the gas-phase dissociative electron attachment e⁻ + VO(OMe) → VO + OCH3⁻ was studied in B2GP-PLYP-D3(BJ)//ωB97X-D3(BJ) (remark: not checked against measurements), where its thermochemical threshold energy at 0 K equals 2.50 eV.

Within HSE06 on r²SCAN geometries, an In atom (bonded to 5 O at 2.05 to 2.26 Å) in amorphous In-Zn oxide (In:Zn = 5:1) (defect-free, quenched sample 2) (remark: such values missed their lab check, which had only other elements; a learned potential made the glass) is found to have a quadrupole coupling C_Q of ¹¹⁵In of -169 MHz.

Within B2GP-PLYP-D3(BJ)//ωB97X-D3(BJ), the removal of NCO from gaseous TaF<sub>4</sub>(NCO) to leave TaF<sub>4</sub> (remark: not checked against measurements) is found to have a bond dissociation energy at 0 K of 4.79 eV.

Zr on a lattice site (Zr<sub>Ge</sub>) in diamond-cubic germanium (Fd-3m, #227) (neutral, Zr relaxed off-center) was studied in DFT (r2SCAN), where its displacement of Zr from the lattice site equals 0.92 Å.